Simulation summary

α-cristobalite SiO2(101) surface with 4.9 single silanol groups per nm², band of the Si-O stretch of O bonded to Hf and Si (mixed with the Hf-O stretch of O bonded to Hf and Si; one mode per cell) at the reacting site before the step Hf-O-H* + SiMe3(NMe2) → Hf-O-SiMe3* + HNMe2 (earlier: HfCl4 binds at O-H and loses Cl as HCl, then H2O replaces the grafted group's Cl with OH, releasing HCl (three times)), 1.6 nm² per periodic cell | rev-vdW-DF2 (remark: such values missed their lab check in r2SCAN+rVV10) | harm. freq. 1017 cm⁻¹
CuAu-I ordered InGaAs2, complex formed by an In-site vacancy and substitutional Si on the Ga site (V(In)–Si(Ga)), In and Ga in alternate (001) planes (the real alloy is mostly random), charge 0, C1 symmetry, local vibrational mode: the 3rd highest of 3 | r²SCAN (remark: a nearby empty level may soften the modes too much) | harm. freq. 333 cm⁻¹ | harmonic frequency calculated in the 64-atom host supercell with one k-point 330 cm⁻¹ | harmonic vibrational frequency with silicon-30 substituted for the defect's silicon-28 atom 324 cm⁻¹
4H-SiC(0001), with one OH on each top Si atom, band of the bend of OH bonded to Si (mixed with the Si-O stretch of OH bonded to Si; the lower in wavenumber of 2 such; one mode per cell) at the reacting site after the step O-H* + SiMe3(NMe2) → O-SiMe3* + HNMe2, 1.0 nm² cell | rev-vdW-DF2 (remark: an idealized termination; the product may have lower forms) | harm. freq. 909 cm⁻¹
amorphous InGaZnO4 with 6.9 OH/nm², band of the antisymmetric C-H stretch of CH3 bonded to Al (2 modes per cell) at the reacting site after the step O-H* + O-AlMe2* → (O)2AlMe* + CH4 (earlier: AlMe3 monomer binds at O-H and loses Me as CH4), 1.2 nm² per periodic cell | r2SCAN+rVV10 (remark: such values missed their lab check in r2SCAN+rVV10; one small patch, and a learned potential made the glass; noisy force constants; the product may have lower forms) | harmonic freq. (intensity-weighted avg.) 3087 cm⁻¹ | anharmonicity-corrected wavenumber (Morse model) 2959 cm⁻¹ | harmonic frequency ω of the deuterated analog (D for H) 2281 cm⁻¹
AlN, complex formed by a native N interstitial and substitutional Si on the Al site (N(i)–Si(Al)), charge +1, Cs symmetry, local vibrational mode: the highest of 2, mainly a stretch of N-N | PBEsol at r2SCAN's lattice | harm. freq. 1317 cm⁻¹
β-Si3N4(10-10) surface terminated with 4.5 NH2 and 4.5 NH per nm², band of the Hf-Cl stretch of Cl bonded to Hf (the lower in wavenumber of 2 such; one mode per cell) at the reacting site after the step N-H* + HfCl4 → N-HfCl3* + HCl, 1.3 nm² per periodic cell | GGA-PBEsol (remark: such values missed their lab check in r2SCAN+rVV10; the product may have lower forms; less sure, as it couples to atoms that were held) | harm. freq. 302 cm⁻¹
wurtzite GaN [P63mc], S on N's site, charge +1, C3v symmetry, local vibrational mode: the highest of 2, in a phonon gap | RPBE at r2SCAN's lattice (remark: its lab check passed, but had no case like this) | harm. freq. 401 cm⁻¹
(OH + H)/GaAs(110) at full coverage (one OH atop each surface Ga, one H atop each surface As), band of the rock of CH3 bonded to Si (mixed with the antisymmetric Si-C stretch of CH3 bonded to Si; the 2nd highest in wavenumber of 3 such; 2 modes per cell) at the reacting site after the step O-H* + SiMe3(NMe2) → O-SiMe3* + HNMe2, 1.4 nm² per periodic cell | r2SCAN+rVV10 (remark: the product may have lower forms) | harmonic freq. (intensity-weighted avg.) 751 cm⁻¹ | harmonic frequency ω of the deuterated analog (D for H) 615 cm⁻¹
θ-TaN(0001), with a full layer of NH in the places of the next N, band of the antisymmetric Ta-N stretch of NH bonded to three Ta (the lower in wavenumber of 2 such; 17 modes per cell), 0.9 nm² per periodic cell | GGA-PBEsol (remark: such values missed their lab check in r2SCAN+rVV10; an idealized termination; less sure, as it couples to atoms that were held) | harmonic freq. (intensity-weighted avg.) 450 cm⁻¹
bare molybdenum (110) substrate, band of the symmetric Mo-Si stretch of SiH bonded to three Mo (one mode per cell) at the reacting site before the step Cl* + SiH3* → SiH3Cl (earlier: SiH3Cl dissociates at its bond to Cl), 1.1 nm² per periodic cell | r2SCAN+rVV10 (remark: such values missed their lab check in r2SCAN+rVV10) | harm. freq. 370 cm⁻¹
bare iridium (111) substrate, band of the C-H stretch of CH3 bonded to O (the 2nd highest in wavenumber of 3 such; one mode per cell) at the reacting site before the step OMe* + H* → MeOH (earlier: MeOH dissociates at a bond to H), 1.0 nm² per periodic cell | r2SCAN+rVV10 (remark: such values missed their lab check in r2SCAN+rVV10) | harm. freq. 2850 cm⁻¹ | anharmonicity-corrected wavenumber (Morse model) 2698 cm⁻¹ | harmonic frequency ω of the deuterated analog (D for H) 2102 cm⁻¹
Si(111), with one H on each top Si atom, band of the C-C stretch of CH3 bonded to C (mixed with the rock of CH3 bonded to C; the higher in wavenumber of 2 such; 3 modes per cell) at the reacting site after the step Si-H* + Hf(NEtMe)4 → Si-Hf(NEtMe)3* + HNEtMe, 1.2 nm² cell | rev-vdW-DF2 (remark: the product may have lower forms) | harmonic freq. (intensity-weighted avg.) 1041 cm⁻¹